Relaxed structures from a DFT study of a neutral Pb atom on Si's site in clean Si(001)-2×1, calculated in a cell of four dimers

They can include metastable forms and reference structures, such as a clean host or a free molecule. Learned potentials proposed many of the starting structures, and made any amorphous part.

A slab (H16PbSi111), relaxed in r2SCAN+rVV10 with the first 32 atoms held:
128
Lattice="10.8716 0 0 0 10.8716 0 0 0 32.5" pbc="T T F"
H 3.276 0.558 6
H 8.711 0.558 6
H 4.878 2.16 6
H 10.314 2.16 6
H 0.558 3.276 6
H 5.994 3.276 6
H 2.16 4.878 6
H 7.596 4.878 6
H 3.276 5.994 6
H 8.711 5.994 6
H 4.878 7.596 6
H 10.314 7.596 6
H 0.558 8.711 6
H 5.994 8.711 6
H 2.16 10.314 6
H 7.596 10.314 6
Si 4.077 1.359 6.968
Si 9.513 1.359 6.968
Si 1.359 4.077 6.968
Si 6.795 4.077 6.968
Si 4.077 6.795 6.968
Si 9.513 6.795 6.968
Si 1.359 9.513 6.968
Si 6.795 9.513 6.968
Si 0 0 8.327
Si 5.436 0 8.327
Si 2.718 2.718 8.327
Si 8.154 2.718 8.327
Si 0 5.436 8.327
Si 5.436 5.436 8.327
Si 2.718 8.154 8.327
Si 8.154 8.154 8.327
Si 1.359 1.359 9.679
Si 6.795 1.359 9.688
Si 4.077 4.077 9.689
Si 9.514 4.076 9.679
Si 1.359 6.795 9.689
Si 6.793 6.796 9.678
Si 4.077 9.513 9.679
Si 9.513 9.512 9.688
Si 2.718 0 11.033
Si 8.154 0 11.05
Si 0.001 2.717 11.034
Si 2.718 5.436 11.05
Si 8.154 5.436 11.028
Si 5.435 8.154 11.034
Si 5.436 2.718 11.051
Si 0 8.154 11.051
Si 4.07 1.351 12.4
Si 9.52 1.365 12.4
Si 1.354 4.069 12.401
Si 6.805 4.085 12.397
Si 4.082 6.802 12.401
Si 9.502 6.786 12.397
Si 1.366 9.521 12.4
Si 6.788 9.506 12.4
Si 0.013 0.013 13.76
Si 2.713 2.709 13.761
Si 8.163 2.727 13.757
Si 10.854 5.421 13.754
Si 5.454 5.451 13.754
Si 8.144 8.144 13.757
Si 2.723 8.163 13.761
Si 5.423 10.859 13.76
Si 6.792 1.36 15.083
Si 4.092 4.079 15.08
Si 1.343 6.793 15.08
Si 9.515 9.512 15.084
Si 1.362 1.362 15.151
Si 9.513 4.07 15.151
Si 6.795 6.801 15.151
Si 4.074 9.509 15.151
Si 8.154 0.001 16.423
Si 5.443 2.719 16.438
Si 2.717 5.436 16.405
Si 10.864 8.152 16.438
Si 2.718 0 16.521
Si 0.003 2.716 16.529
Si 8.154 5.436 16.515
Si 5.433 8.155 16.529
Si 9.484 1.31 17.836
Si 4.111 1.392 17.835
Si 6.774 4.049 17.84
Si 1.416 4.112 17.822
Si 4.02 6.76 17.822
Si 9.533 6.822 17.841
Si 1.325 9.479 17.835
Si 6.825 9.561 17.835
Si 5.493 0.072 19.207
Si 2.759 2.748 19.2
Si 8.13 2.675 19.194
Si 5.338 5.356 19.17
Si 0.098 5.515 19.171
Si 2.677 8.123 19.2
Si 8.177 8.197 19.194
Si 10.816 10.799 19.207
Si 9.689 3.984 20.331
Si 6.612 6.893 20.329
Si 1.366 1.326 20.42
Si 4.066 9.55 20.421
Si 6.814 1.388 20.701
Si 4.062 4.051 20.703
Si 1.376 6.818 20.703
Si 9.495 9.481 20.701
Si 2.716 0.003 21.759
Si 0.06 2.674 21.768
Pb 8.15 5.441 21.836
Si 5.37 8.201 21.77
Si 8.155 -0.001 22.079
Si 5.421 2.697 22.136
Si 2.719 5.434 22.092
Si 0.017 8.171 22.136
Si 4.082 1.147 23.318
Si 9.631 1.424 23.277
Si 1.225 4.051 23.326
Si 4.215 6.814 23.329
Si 6.682 9.443 23.275
Si 1.36 9.719 23.316
Si 6.621 4.093 23.653
Si 9.693 6.772 23.655
Si 3.408 8.873 24.05
Si 2.034 1.992 24.051
Si 8.762 3.435 24.133
Si 7.552 7.43 24.13
Si 0.404 0.489 24.755
Si 5.037 10.376 24.755
Si 10.486 4.904 24.882
Si 5.828 5.961 24.883

A slab (H16PbSi111), relaxed in r2SCAN+rVV10 with the first 32 atoms held:
128
Lattice="10.8716 0 0 0 10.8716 0 0 0 32.5" pbc="T T F"
H 3.276 0.558 6
H 8.711 0.558 6
H 4.878 2.16 6
H 10.314 2.16 6
H 0.558 3.276 6
H 5.994 3.276 6
H 2.16 4.878 6
H 7.596 4.878 6
H 3.276 5.994 6
H 8.711 5.994 6
H 4.878 7.596 6
H 10.314 7.596 6
H 0.558 8.711 6
H 5.994 8.711 6
H 2.16 10.314 6
H 7.596 10.314 6
Si 4.077 1.359 6.968
Si 9.513 1.359 6.968
Si 1.359 4.077 6.968
Si 6.795 4.077 6.968
Si 4.077 6.795 6.968
Si 9.513 6.795 6.968
Si 1.359 9.513 6.968
Si 6.795 9.513 6.968
Si 0 0 8.327
Si 5.436 0 8.327
Si 2.718 2.718 8.327
Si 8.154 2.718 8.327
Si 0 5.436 8.327
Si 5.436 5.436 8.327
Si 2.718 8.154 8.327
Si 8.154 8.154 8.327
Si 1.359 1.359 9.681
Si 6.794 1.359 9.688
Si 4.077 4.077 9.682
Si 9.512 4.077 9.682
Si 1.359 6.794 9.688
Si 6.795 6.795 9.681
Si 4.077 9.512 9.682
Si 9.513 9.513 9.686
Si 2.717 0 11.037
Si 8.155 -0.001 11.048
Si 0 2.717 11.037
Si 5.432 2.721 11.044
Si 2.721 5.432 11.044
Si 8.154 5.437 11.037
Si -0.001 8.155 11.048
Si 5.437 8.154 11.037
Si 4.07 1.36 12.397
Si 9.518 1.362 12.402
Si 1.36 4.07 12.397
Si 6.794 4.084 12.398
Si 4.084 6.794 12.398
Si 9.508 6.791 12.402
Si 1.362 9.518 12.402
Si 6.792 9.508 12.402
Si 0.004 0.004 13.766
Si 5.432 0.005 13.751
Si 2.705 2.705 13.764
Si 8.156 2.727 13.751
Si 0.004 5.432 13.751
Si 5.443 5.443 13.765
Si 8.144 8.144 13.764
Si 2.728 8.156 13.751
Si 6.798 1.363 15.099
Si 4.073 4.073 15.097
Si 9.517 4.08 15.114
Si 1.363 6.798 15.098
Si 4.08 9.517 15.114
Si 9.509 9.508 15.106
Si 1.353 1.353 15.152
Si 6.794 6.794 15.151
Si 5.434 2.718 16.448
Si 2.718 5.435 16.448
Si 8.151 0.001 16.455
Si 10.844 2.718 16.499
Si 8.182 5.435 16.497
Si 0.001 8.151 16.456
Si 5.435 8.183 16.497
Si 2.718 10.844 16.499
Si 4.104 1.348 17.815
Si 6.807 4.048 17.811
Si 1.347 4.105 17.815
Si 4.048 6.808 17.811
Si 9.481 1.331 17.855
Si 9.543 6.821 17.857
Si 1.333 9.48 17.856
Si 6.822 9.542 17.857
Si 2.666 2.667 19.091
Si 5.53 5.532 19.079
Si 5.456 0.022 19.222
Si 8.094 2.661 19.22
Si 0.024 5.457 19.224
Si 2.661 8.094 19.223
Si 8.227 8.225 19.225
Si 10.834 10.833 19.221
Si 1.353 1.352 20.463
Si 9.49 4.054 20.46
Si 6.841 6.843 20.469
Si 4.054 9.491 20.463
Si 6.798 1.311 20.704
Pb 4.106 4.114 20.72
Si 1.311 6.799 20.709
Si 9.537 9.532 20.703
Si 2.728 0.005 21.801
Si 0.004 2.729 21.799
Si 8.146 5.417 21.802
Si 5.42 8.148 21.807
Si 10.862 8.168 22.113
Si 8.17 10.859 22.105
Si 5.558 2.592 22.251
Si 2.589 5.562 22.261
Si 9.52 1.521 23.35
Si 9.359 6.77 23.345
Si 6.78 9.361 23.345
Si 3.931 1.323 23.387
Si 1.314 3.934 23.392
Si 6.991 4.064 23.402
Si 4.066 6.997 23.409
Si 1.527 9.52 23.358
Si 0.709 0.709 24.079
Si 10.131 4.709 24.143
Si 6.122 6.122 24.097
Si 4.73 10.153 24.144
Si 2.272 2.275 24.811
Si 7.695 7.692 24.769
Si 8.596 3.127 24.868
Si 3.151 8.618 24.871

A slab (H16PbSi111), relaxed in r2SCAN+rVV10 with the first 32 atoms held:
128
Lattice="10.8716 0 0 0 10.8716 0 0 0 32.5" pbc="T T F"
H 3.276 0.558 6
H 8.711 0.558 6
H 4.878 2.16 6
H 10.314 2.16 6
H 0.558 3.276 6
H 5.994 3.276 6
H 2.16 4.878 6
H 7.596 4.878 6
H 3.276 5.994 6
H 8.711 5.994 6
H 4.878 7.596 6
H 10.314 7.596 6
H 0.558 8.711 6
H 5.994 8.711 6
H 2.16 10.314 6
H 7.596 10.314 6
Si 4.077 1.359 6.968
Si 9.513 1.359 6.968
Si 1.359 4.077 6.968
Si 6.795 4.077 6.968
Si 4.077 6.795 6.968
Si 9.513 6.795 6.968
Si 1.359 9.513 6.968
Si 6.795 9.513 6.968
Si 0 0 8.327
Si 5.436 0 8.327
Si 2.718 2.718 8.327
Si 8.154 2.718 8.327
Si 0 5.436 8.327
Si 5.436 5.436 8.327
Si 2.718 8.154 8.327
Si 8.154 8.154 8.327
Si 1.359 1.359 9.681
Si 6.795 1.359 9.688
Si 4.077 4.077 9.682
Si 9.513 4.077 9.682
Si 1.359 6.795 9.688
Si 6.795 6.795 9.681
Si 4.077 9.513 9.682
Si 9.512 9.513 9.686
Si 2.717 0 11.037
Si 8.155 -0.001 11.048
Si 0 2.717 11.037
Si 5.432 2.721 11.044
Si 2.721 5.432 11.044
Si 8.154 5.437 11.037
Si -0.001 8.155 11.047
Si 5.437 8.154 11.037
Si 4.07 1.36 12.397
Si 9.517 1.362 12.402
Si 1.36 4.07 12.398
Si 6.794 4.084 12.397
Si 4.084 6.794 12.397
Si 9.508 6.792 12.402
Si 1.362 9.517 12.402
Si 6.792 9.508 12.402
Si 0.01 0.01 13.764
Si 2.711 2.711 13.765
Si 8.149 2.722 13.751
Si 5.449 5.449 13.764
Si 10.87 5.426 13.751
Si 2.722 8.149 13.751
Si 8.15 8.15 13.766
Si 5.426 10.87 13.751
Si 6.791 1.356 15.098
Si 4.081 4.081 15.097
Si 9.508 4.074 15.114
Si 1.356 6.791 15.099
Si 4.074 9.508 15.114
Si 9.517 9.517 15.106
Si 1.359 1.359 15.151
Si 6.8 6.801 15.152
Si 5.435 2.719 16.448
Si 2.719 5.435 16.448
Si 8.152 0.003 16.455
Si 10.843 2.719 16.497
Si 8.181 5.435 16.499
Si 0.003 8.153 16.455
Si 5.435 8.181 16.499
Si 2.719 10.843 16.497
Si 4.106 1.345 17.811
Si 6.806 4.048 17.815
Si 1.346 4.105 17.811
Si 4.049 6.806 17.815
Si 9.483 1.332 17.857
Si 9.544 6.822 17.855
Si 1.332 9.483 17.857
Si 6.821 9.545 17.855
Si 2.623 2.622 19.079
Si 5.487 5.486 19.091
Si 5.492 0.059 19.222
Si 8.13 2.696 19.224
Si 0.059 5.493 19.22
Si 2.697 8.131 19.222
Si 8.192 8.193 19.221
Si 10.799 10.8 19.225
Si 1.312 1.311 20.47
Si 9.535 4.1 20.461
Si 6.8 6.801 20.463
Si 4.099 9.535 20.462
Si 6.842 1.355 20.708
Pb 4.046 4.041 20.72
Si 1.355 6.843 20.705
Si 9.489 9.493 20.703
Si 2.734 0.005 21.805
Si 0.007 2.735 21.803
Si 8.149 5.425 21.799
Si 5.425 8.148 21.799
Si 10.856 8.166 22.106
Si 8.164 10.857 22.112
Si 5.564 2.592 22.259
Si 2.595 5.563 22.252
Si 9.666 1.381 23.346
Si 1.376 9.665 23.346
Si 4.089 1.156 23.407
Si 1.163 4.089 23.403
Si 6.839 4.219 23.391
Si 9.505 6.632 23.35
Si 4.222 6.833 23.388
Si 6.626 9.505 23.355
Si 2.033 2.032 24.096
Si 8.892 3.442 24.141
Si 7.444 7.444 24.078
Si 3.426 8.875 24.147
Si 0.46 0.462 24.77
Si 5.881 5.879 24.81
Si 10.426 5.024 24.866
Si 5.008 10.41 24.871

A slab (H16PbSi111), relaxed in r2SCAN+rVV10 with the first 32 atoms held:
128
Lattice="10.8716 0 0 0 10.8716 0 0 0 32.5" pbc="T T F"
H 3.276 0.558 6
H 8.711 0.558 6
H 4.878 2.16 6
H 10.314 2.16 6
H 0.558 3.276 6
H 5.994 3.276 6
H 2.16 4.878 6
H 7.596 4.878 6
H 3.276 5.994 6
H 8.711 5.994 6
H 4.878 7.596 6
H 10.314 7.596 6
H 0.558 8.711 6
H 5.994 8.711 6
H 2.16 10.314 6
H 7.596 10.314 6
Si 4.077 1.359 6.968
Si 9.513 1.359 6.968
Si 1.359 4.077 6.968
Si 6.795 4.077 6.968
Si 4.077 6.795 6.968
Si 9.513 6.795 6.968
Si 1.359 9.513 6.968
Si 6.795 9.513 6.968
Si 0 0 8.327
Si 5.436 0 8.327
Si 2.718 2.718 8.327
Si 8.154 2.718 8.327
Si 0 5.436 8.327
Si 5.436 5.436 8.327
Si 2.718 8.154 8.327
Si 8.154 8.154 8.327
Si 1.359 1.359 9.678
Si 6.795 1.359 9.689
Si 4.077 4.076 9.689
Si 9.512 4.077 9.68
Si 1.359 6.795 9.689
Si 6.795 6.795 9.674
Si 4.077 9.512 9.68
Si 9.513 9.513 9.689
Si 2.716 0.001 11.033
Si 0.001 2.716 11.033
Si 8.151 5.44 11.03
Si 5.44 8.151 11.03
Si 8.155 0 11.051
Si 5.435 2.717 11.051
Si 2.717 5.435 11.051
Si 0.001 8.154 11.051
Si 4.068 1.351 12.401
Si 9.521 1.367 12.402
Si 1.351 4.067 12.401
Si 6.799 4.09 12.396
Si 4.09 6.799 12.396
Si 9.502 6.79 12.398
Si 1.367 9.521 12.402
Si 6.79 9.502 12.398
Si 0.008 0.008 13.763
Si 2.704 2.704 13.764
Si 8.167 2.743 13.75
Si 5.44 5.44 13.766
Si 10.857 5.426 13.753
Si 8.142 8.142 13.763
Si 2.743 8.167 13.75
Si 5.426 10.857 13.753
Si 6.795 1.37 15.06
Si 4.069 4.069 15.099
Si 1.369 6.795 15.06
Si 9.511 9.511 15.095
Si 1.356 1.355 15.156
Si 9.512 4.084 15.154
Si 6.791 6.791 15.151
Si 4.084 9.512 15.154
Si 8.146 0.028 16.414
Si 5.435 2.697 16.43
Si 2.695 5.435 16.429
Si 0.028 8.148 16.414
Si 10.868 2.719 16.525
Si 8.148 5.439 16.529
Si 5.44 8.147 16.529
Si 2.72 10.867 16.526
Si 9.474 1.334 17.841
Si 6.76 4.022 17.829
Si 4.022 6.758 17.827
Si 9.579 6.826 17.813
Si 1.335 9.474 17.842
Si 6.826 9.578 17.814
Si 4.107 1.38 17.852
Si 1.381 4.105 17.852
Si 5.298 5.299 19.136
Si 8.361 8.36 19.085
Si 5.462 0.018 19.22
Si 8.087 2.656 19.216
Si 2.761 2.759 19.212
Si 0.019 5.462 19.219
Si 2.658 8.085 19.215
Si 10.853 10.853 19.191
Si 1.36 1.367 20.427
Si 9.511 4.027 20.454
Pb 6.851 6.863 20.491
Si 4.02 9.517 20.454
Si 6.772 1.332 20.696
Si 4.064 4.06 20.703
Si 1.336 6.768 20.696
Si 9.573 9.569 20.696
Si 2.673 0.009 21.758
Si 0.004 2.683 21.76
Si 8.287 5.285 21.979
Si 5.275 8.3 21.985
Si 8.155 0 22.103
Si 5.437 2.704 22.104
Si 2.709 5.431 22.105
Si 0.004 8.15 22.102
Si 3.916 1.31 23.285
Si 9.51 1.522 23.331
Si 1.324 3.906 23.291
Si 1.527 9.501 23.333
Si 6.934 4.014 23.434
Si 9.412 6.814 23.449
Si 4.022 6.924 23.433
Si 6.829 9.404 23.455
Si 0.699 0.69 24.035
Si 10.162 4.739 24.119
Si 6.112 6.104 24.106
Si 4.753 10.147 24.115
Si 2.268 2.253 24.74
Si 7.686 7.672 24.822
Si 8.614 3.109 24.887
Si 3.115 8.604 24.888

A slab (H16PbSi111), relaxed in r2SCAN+rVV10 with the first 32 atoms held:
128
Lattice="10.8716 0 0 0 10.8716 0 0 0 32.5" pbc="T T F"
H 3.276 0.558 6
H 8.711 0.558 6
H 4.878 2.16 6
H 10.314 2.16 6
H 0.558 3.276 6
H 5.994 3.276 6
H 2.16 4.878 6
H 7.596 4.878 6
H 3.276 5.994 6
H 8.711 5.994 6
H 4.878 7.596 6
H 10.314 7.596 6
H 0.558 8.711 6
H 5.994 8.711 6
H 2.16 10.314 6
H 7.596 10.314 6
Si 4.077 1.359 6.968
Si 9.513 1.359 6.968
Si 1.359 4.077 6.968
Si 6.795 4.077 6.968
Si 4.077 6.795 6.968
Si 9.513 6.795 6.968
Si 1.359 9.513 6.968
Si 6.795 9.513 6.968
Si 0 0 8.327
Si 5.436 0 8.327
Si 2.718 2.718 8.327
Si 8.154 2.718 8.327
Si 0 5.436 8.327
Si 5.436 5.436 8.327
Si 2.718 8.154 8.327
Si 8.154 8.154 8.327
Si 1.359 1.359 9.678
Si 6.795 1.359 9.689
Si 4.076 4.076 9.689
Si 9.513 4.077 9.68
Si 1.359 6.795 9.689
Si 6.794 6.794 9.675
Si 4.077 9.513 9.68
Si 9.513 9.513 9.689
Si 2.717 0.002 11.033
Si 0.001 2.717 11.033
Si 8.15 5.439 11.03
Si 5.439 8.15 11.03
Si 8.155 0.001 11.051
Si 5.435 2.717 11.051
Si 2.718 5.435 11.051
Si 0.001 8.155 11.051
Si 4.069 1.351 12.402
Si 9.522 1.367 12.401
Si 1.351 4.069 12.402
Si 6.8 4.088 12.398
Si 4.088 6.8 12.398
Si 9.5 6.791 12.396
Si 1.367 9.522 12.401
Si 6.791 9.499 12.396
Si 0.015 0.014 13.764
Si 2.71 2.71 13.764
Si 8.163 2.733 13.753
Si 5.447 5.447 13.763
Si 10.847 5.422 13.75
Si 8.15 8.15 13.766
Si 2.733 8.163 13.753
Si 5.422 10.847 13.75
Si 6.794 1.349 15.06
Si 4.079 4.079 15.095
Si 1.348 6.795 15.06
Si 9.52 9.52 15.099
Si 1.363 1.362 15.156
Si 9.506 4.077 15.154
Si 6.799 6.798 15.151
Si 4.078 9.505 15.154
Si 8.155 0.023 16.429
Si 5.442 2.69 16.414
Si 2.69 5.443 16.414
Si 0.021 8.155 16.43
Si 10.87 2.721 16.525
Si 8.151 5.442 16.529
Si 5.442 8.15 16.529
Si 2.722 10.869 16.526
Si 4.116 1.383 17.842
Si 6.764 4.011 17.813
Si 1.384 4.116 17.841
Si 4.012 6.764 17.814
Si 9.567 6.83 17.83
Si 6.832 9.568 17.828
Si 9.484 1.337 17.852
Si 1.338 9.483 17.852
Si 5.23 5.229 19.086
Si 8.29 8.291 19.137
Si 5.505 0.06 19.216
Si 2.737 2.737 19.191
Si 8.128 2.7 19.219
Si 0.062 5.503 19.216
Si 2.7 8.127 19.219
Si 10.83 10.829 19.212
Si 1.351 1.358 20.426
Si 9.562 4.079 20.454
Pb 6.726 6.738 20.494
Si 4.072 9.571 20.454
Si 6.822 1.382 20.696
Si 4.021 4.016 20.696
Si 1.386 6.818 20.696
Si 9.53 9.526 20.703
Si 2.709 0.046 21.758
Si 0.036 2.714 21.758
Si 8.306 5.303 21.981
Si 5.288 8.317 21.986
Si 8.16 0.01 22.105
Si 5.44 2.714 22.102
Si 2.719 5.434 22.102
Si 0.014 8.153 22.104
Si 4.089 1.19 23.333
Si 9.684 1.396 23.291
Si 1.197 4.078 23.331
Si 1.408 9.675 23.285
Si 9.577 6.657 23.435
Si 6.667 9.568 23.433
Si 6.776 4.177 23.451
Si 4.185 6.761 23.456
Si 2.03 2.019 24.036
Si 8.851 3.429 24.119
Si 7.487 7.477 24.105
Si 3.443 8.837 24.113
Si 0.464 0.451 24.74
Si 5.917 5.906 24.823
Si 10.483 4.975 24.886
Si 4.986 10.474 24.888

A slab (H16PbSi111), relaxed in r2SCAN+rVV10 with the first 32 atoms held:
128
Lattice="10.8716 0 0 0 10.8716 0 0 0 32.5" pbc="T T F"
H 3.276 0.558 6
H 8.711 0.558 6
H 4.878 2.16 6
H 10.314 2.16 6
H 0.558 3.276 6
H 5.994 3.276 6
H 2.16 4.878 6
H 7.596 4.878 6
H 3.276 5.994 6
H 8.711 5.994 6
H 4.878 7.596 6
H 10.314 7.596 6
H 0.558 8.711 6
H 5.994 8.711 6
H 2.16 10.314 6
H 7.596 10.314 6
Si 4.077 1.359 6.968
Si 9.513 1.359 6.968
Si 1.359 4.077 6.968
Si 6.795 4.077 6.968
Si 4.077 6.795 6.968
Si 9.513 6.795 6.968
Si 1.359 9.513 6.968
Si 6.795 9.513 6.968
Si 0 0 8.327
Si 5.436 0 8.327
Si 2.718 2.718 8.327
Si 8.154 2.718 8.327
Si 0 5.436 8.327
Si 5.436 5.436 8.327
Si 2.718 8.154 8.327
Si 8.154 8.154 8.327
Si 1.358 1.358 9.682
Si 6.794 1.363 9.686
Si 4.081 4.076 9.686
Si 9.508 4.078 9.678
Si 1.36 6.796 9.689
Si 6.796 6.79 9.678
Si 4.075 9.512 9.682
Si 9.514 9.514 9.689
Si 8.155 0.009 11.043
Si 10.862 2.717 11.029
Si 2.727 5.437 11.043
Si 8.155 5.437 11.041
Si 5.434 8.144 11.029
Si 2.716 10.87 11.04
Si 5.435 2.717 11.054
Si 0.002 8.155 11.054
Si 4.069 1.351 12.408
Si 9.517 1.367 12.409
Si 1.352 4.071 12.373
Si 6.8 4.083 12.406
Si 4.085 6.799 12.409
Si 9.51 6.791 12.408
Si 1.365 9.518 12.413
Si 6.789 9.506 12.373
Si 2.679 2.707 13.744
Si 0.02 5.429 13.746
Si 8.142 8.168 13.745
Si 5.431 10.839 13.744
Si 0.004 0.009 13.773
Si 8.163 2.733 13.771
Si 5.446 5.44 13.771
Si 2.732 8.163 13.773
Si 6.797 1.327 15.072
Si 4.036 4.073 15.071
Si 9.553 4.083 15.127
Si 1.367 6.798 15.11
Si 6.796 6.827 15.127
Si 9.508 9.513 15.109
Si 1.354 1.356 15.163
Si 4.082 9.513 15.162
Si 5.312 2.597 16.338
Si 8.275 5.556 16.42
Si 8.149 -0.001 16.464
Si 0 2.719 16.539
Si 2.717 5.433 16.467
Si 0.019 8.174 16.463
Si 5.438 8.152 16.539
Si 2.705 10.856 16.541
Si 9.515 1.296 17.865
Si 4.076 1.357 17.866
Pb 6.765 4.049 17.883
Si 1.386 4.102 17.864
Si 4.019 6.796 17.869
Si 9.576 6.856 17.865
Si 1.336 9.487 17.873
Si 6.821 9.539 17.864
Si 5.465 0.021 19.231
Si 2.775 2.78 19.229
Si 0.026 5.455 19.227
Si 2.647 8.106 19.238
Si 8.209 8.215 19.227
Si 10.861 10.834 19.235
Si 8.221 2.522 19.367
Si 5.285 5.544 19.375
Si 1.37 1.394 20.475
Si 9.523 4.058 20.511
Si 6.806 6.874 20.523
Si 4.055 9.5 20.478
Si 1.337 6.762 20.715
Si 9.532 9.527 20.713
Si 6.778 1.286 20.758
Si 4.054 4.098 20.755
Si 2.705 0.008 21.795
Si 8.137 5.435 21.802
Si 0.026 2.737 21.852
Si 5.431 8.203 21.866
Si 5.435 2.71 22.114
Si 10.869 8.142 22.112
Si 2.69 5.427 22.162
Si 8.16 10.836 22.16
Si 3.936 1.32 23.338
Si 6.939 4.078 23.347
Si 9.371 6.753 23.346
Si 1.513 9.512 23.342
Si 9.523 1.507 23.368
Si 1.378 3.904 23.431
Si 4.069 6.952 23.375
Si 6.828 9.344 23.445
Si 0.713 0.695 24.104
Si 10.174 4.695 24.119
Si 6.13 6.131 24.103
Si 4.759 10.144 24.119
Si 2.316 2.229 24.844
Si 8.575 3.148 24.811
Si 7.736 7.652 24.835
Si 3.146 8.6 24.83

A slab (H16PbSi111), relaxed in r2SCAN+rVV10 with the first 32 atoms held:
128
Lattice="10.8716 0 0 0 10.8716 0 0 0 32.5" pbc="T T F"
H 3.276 0.558 6
H 8.711 0.558 6
H 4.878 2.16 6
H 10.314 2.16 6
H 0.558 3.276 6
H 5.994 3.276 6
H 2.16 4.878 6
H 7.596 4.878 6
H 3.276 5.994 6
H 8.711 5.994 6
H 4.878 7.596 6
H 10.314 7.596 6
H 0.558 8.711 6
H 5.994 8.711 6
H 2.16 10.314 6
H 7.596 10.314 6
Si 4.077 1.359 6.968
Si 9.513 1.359 6.968
Si 1.359 4.077 6.968
Si 6.795 4.077 6.968
Si 4.077 6.795 6.968
Si 9.513 6.795 6.968
Si 1.359 9.513 6.968
Si 6.795 9.513 6.968
Si 0 0 8.327
Si 5.436 0 8.327
Si 2.718 2.718 8.327
Si 8.154 2.718 8.327
Si 0 5.436 8.327
Si 5.436 5.436 8.327
Si 2.718 8.154 8.327
Si 8.154 8.154 8.327
Si 1.358 1.357 9.681
Si 6.794 1.363 9.686
Si 4.081 4.076 9.686
Si 9.508 4.079 9.678
Si 1.36 6.796 9.689
Si 6.796 6.79 9.678
Si 4.076 9.512 9.681
Si 9.514 9.514 9.689
Si 8.155 0.009 11.043
Si 10.862 2.717 11.028
Si 2.727 5.438 11.043
Si 8.155 5.437 11.04
Si 5.435 8.144 11.028
Si 2.717 10.87 11.04
Si 5.435 2.717 11.054
Si 0.002 8.156 11.054
Si 4.069 1.351 12.408
Si 9.517 1.367 12.409
Si 1.353 4.071 12.373
Si 6.801 4.082 12.406
Si 4.085 6.799 12.409
Si 9.509 6.792 12.407
Si 1.365 9.518 12.413
Si 6.789 9.506 12.373
Si 2.685 2.713 13.744
Si 0.014 5.424 13.744
Si 8.148 8.174 13.746
Si 5.425 10.832 13.743
Si 0.01 0.015 13.772
Si 8.157 2.728 13.771
Si 5.452 5.445 13.77
Si 2.727 8.158 13.773
Si 6.791 1.317 15.071
Si 4.045 4.079 15.071
Si 9.546 4.078 15.127
Si 1.359 6.79 15.108
Si 6.801 6.834 15.127
Si 9.516 9.521 15.11
Si 1.359 1.364 15.162
Si 4.075 9.507 15.163
Si 5.314 2.594 16.337
Si 8.274 5.556 16.42
Si 8.151 0 16.466
Si -0.001 2.72 16.54
Si 2.718 5.432 16.463
Si 0.02 8.173 16.463
Si 5.437 8.153 16.539
Si 2.703 10.858 16.541
Si 9.515 1.301 17.869
Si 4.075 1.358 17.866
Pb 6.766 4.045 17.882
Si 1.387 4.104 17.862
Si 4.014 6.797 17.865
Si 9.575 6.858 17.865
Si 1.333 9.488 17.873
Si 6.821 9.54 17.863
Si 5.501 0.058 19.226
Si 2.738 2.746 19.23
Si 0.064 5.492 19.225
Si 2.682 8.144 19.236
Si 8.172 8.179 19.227
Si 10.824 10.799 19.237
Si 8.264 2.568 19.375
Si 5.24 5.501 19.365
Si 1.341 1.338 20.476
Si 9.592 4.092 20.521
Si 6.771 6.806 20.51
Si 4.113 9.529 20.473
Si 1.375 6.814 20.714
Si 9.481 9.488 20.716
Si 6.817 1.336 20.755
Si 4.003 4.06 20.757
Si 8.151 5.422 21.8
Si 2.725 10.863 21.793
Si 0.046 2.717 21.866
Si 5.455 8.185 21.853
Si 5.428 2.717 22.113
Si 10.861 8.148 22.114
Si 2.683 5.441 22.164
Si 8.146 10.842 22.162
Si 4.041 1.218 23.339
Si 6.799 4.22 23.343
Si 9.474 6.648 23.349
Si 1.364 9.665 23.338
Si 9.674 1.346 23.376
Si 1.188 4.11 23.447
Si 4.231 6.801 23.369
Si 6.623 9.533 23.434
Si 1.991 2.039 24.113
Si 8.848 3.401 24.1
Si 7.418 7.456 24.116
Si 3.419 8.862 24.098
Si 0.453 0.424 24.826
Si 10.364 5.008 24.84
Si 5.874 5.856 24.811
Si 4.945 10.466 24.844
